Calculated properties

- trigonal Ag₅Cu₄ (space group P-3m1), neutral vacant Ag site (Va_Ag) (site 3 of 3), 36-atom cell, Cu-rich: PET-OMAD-S (machine-learned potential) energy of formation 1.03 eV
- orthorhombic IrPt₂Zn (space group Cmmm), neutral vacant Pt site (Va_Pt), 32-atom cell, from the pure elements: PBEsol energy of formation 2.03 eV
- monoclinic SrAg₄In₈ (space group C2/m), neutral H interstitial (Hᵢ), 26-atom cell, from the pure elements: r2SCAN energy of formation 0.75 eV
- tetragonal Ba₃NiN₂O (space group P4/mmm), neutral vacant O site (Va_O), 28-atom cell, from the pure elements: r2SCAN+rVV10 energy of formation 5.96 eV
- rhombohedral CaMg₂LaAg₄ (space group R-3m), neutral vacant Ag site (Va_Ag) (14-fold site), 32-atom cell, from the pure elements: HSE06 (remark: doubtful: it includes the strain energy of another functional's geometry) energy of formation 0.55 eV
- Hf4Zr4CN7 (space group Cm), neutral O interstitial, 48-atom cell, from the pure elements: MACE-MPA-0 (machine-learned potential) energy of formation -0.51 eV
- tetragonal La₂Pt₄NiGa₃ (space group P-4m2), neutral Ni on the Pt site (Ni_Pt) (site 3 of 3), 30-atom cell, from the pure elements: MACE-MPA-0 (machine-learned potential) energy of formation 0.93 eV
- triclinic MnI₄ (space group P-1), neutral Mn self-interstitial (Mnᵢ), 30-atom cell, Mn-rich: SOGGA11 (remark: doubtful: it includes the strain energy of another functional's geometry) energy of formation -2.02 eV
- rhombohedral MgY₂SiO₆ (space group R-3), neutral Mg on the Y site (Mg_Y), 40-atom cell, from the pure elements: PBEsol energy of formation 5.02 eV
- orthorhombic In₆AlSb₇ (space group Imm2), neutral vacant In site (Va_In) (site 3 of 3), 28-atom cell, from the pure elements: HSE06 (remark: doubtful: it includes the strain energy of another functional's geometry) energy of formation 3.22 eV
- trigonal SrRh₂P₂ (space group P3₂21), neutral Rh self-interstitial (Rhᵢ), 30-atom cell, from the pure elements: optB88-vdW (remark: doubtful: it includes the strain energy of another functional's geometry) energy of formation 1.76 eV
- V4AlSe8 (space group F-43m), neutral Al interstitial, 26-atom cell, from the pure elements: PBEsol energy of formation 0.98 eV
- triclinic Mn₂RhSe₄ (space group P1), neutral vacant Mn site (Va_Mn) (6-fold site), 35-atom cell, from the pure elements: PET-OMat-S (machine-learned potential) energy of formation 0.27 eV
- tetragonal Ti₄Nb₄Rh (space group I4/mmm), neutral vacant Ti site (Va_Ti), 27-atom cell, from the pure elements: BLYP (remark: doubtful: it includes the strain energy of another functional's geometry) energy of formation 1.82 eV
- trigonal Zr₆AlTe₂ (space group P31m), neutral Zr on the Te site (Zr_Te), 27-atom cell, from the pure elements: r2SCAN energy of formation 3.47 eV
- TaMo3Se6Te2 (space group Cm), neutral Se vacancy (site 3 of 6), 24-atom cell, from the pure elements: rev-vdW-DF2 (remark: doubtful: it includes the strain energy of another functional's geometry) energy of formation 2.75 eV
- trigonal K₃TiNb₂O₉ (space group P-3m1), neutral vacant O site (Va_O) (next to 1 Nb and 1 Ti), 30-atom cell, from the pure elements: r2SCAN (remark: doubtful) energy of formation -0.47 eV
- Pt3GaO8 (space group R-3m), neutral Ga interstitial, 24-atom cell, from the pure elements: optB88-vdW (remark: doubtful: it includes the strain energy of another functional's geometry) energy of formation -2.40 eV
- monoclinic NaNbS₆ (space group Cc), neutral vacant Na site (Va_Na), 32-atom cell, from the pure elements: PBEsol energy of formation 2.69 eV
- tetragonal NbPd₁₄Au (space group P4/mmm), neutral vacant Pd site (Va_Pd) (site 1 of 5), 32-atom cell, from the pure elements: r2SCAN+SOC energy of formation 1.64 eV
- tetragonal Ba₂TiRuO₆ (space group P4/mmm), neutral vacant O site (Va_O) (next to 2 Ru), 40-atom cell, from the pure elements: PBEsol (remark: doubtful) energy of formation 3.60 eV
- Ba4SrIn6 (space group P-6m2), neutral In vacancy (10-fold site), 33-atom cell, from the pure elements: r2SCAN energy of formation 1.32 eV
- hexagonal RaPdO₃ (space group P6₃mc), neutral vacant O site (Va_O), 30-atom cell, from the pure elements: PBEsol energy of formation 2.13 eV
- monoclinic YAu₈Al₄ (space group C2/m), neutral C interstitial (Cᵢ), 26-atom cell, from the pure elements: MS1 (remark: doubtful: it includes the strain energy of another functional's geometry) energy of formation 3.22 eV
- rhombohedral ZrTiPt₂Si₂ (space group R3m), neutral vacant Pt site (Va_Pt) (next to 4 Si, 3 Ti and 1 Zr), 24-atom cell, from the pure elements: r2SCAN energy of formation 3.80 eV
- rhombohedral Pd₆Ga₈Al (space group R-3), neutral Ga self-interstitial (Gaᵢ), 30-atom cell, from the pure elements: r2SCAN (remark: doubtful) energy of formation 1.31 eV
- trigonal ordered Sn₀.₂₅Si₀.₇₅ (space group P3m1), neutral vacant Si site (Va_Si) (site 5 of 9), 48-atom cell, Si-rich: HSE06 (remark: doubtful: it includes the strain energy of another functional's geometry) energy of formation 1.83 eV
- cubic NbMnRuIr (space group F-43m), neutral Ir on the Ru site (Ir_Ru), 32-atom cell, from the pure elements: r2SCAN energy of formation -0.12 eV
- orthorhombic CsB₃H₈ (space group Cmcm), neutral vacant H site (Va_H) (site 2 of 3), 72-atom cell, from the pure elements: SevenNet-l3i5 (machine-learned potential) energy of formation 0.47 eV
- rhombohedral Ba₂Pt₆GaGe (space group R-3m), neutral Ge on the Pt site (Ge_Pt), 30-atom cell, from the pure elements: r2SCAN energy of formation 0.87 eV
- Ti6NbBi (space group Amm2), neutral Ti vacancy (site 3 of 4), 32-atom cell, from the pure elements: PBEsol energy of formation 1.69 eV
- hexagonal TaW₄N₅ (space group P-6m2), neutral vacant W site (Va_W) (site 2 of 2), 40-atom cell, from the pure elements: PET-OMAD-S (machine-learned potential) energy of formation -2.40 eV